First-principles data

According to HISS, C6H4F8N2O6 [P-1, No. 2] (under an applied pressure of 0.5 GPa) has a theoretical band-gap energy of 7.3 eV. According to vdW-DF2, MnFeCo3Ni3 [Cmmm, No. 65] has a DOS near EF (about ±0.4 eV) of 1.276 states/eV per atom, an electron spin polarization in an energy window around EF of -24.21 %, a maximum atom-resolved spin moment of 3.045 μ_B and a relative energy E_rel (reference: C2/m ordering) of 0.529 meV per atom. According to r²SCAN+D3(BJ), C28H30O2S2 [P-1, No. 2] has a largest C–ligand distance in the first coordination shell of 1.507 Å. According to MS-PBEl, CuMg3O4 [R-3m] (remark: doubtful: it includes the strain energy of another functional's geometry) has a formation enthalpy of -2.1 eV atom⁻¹.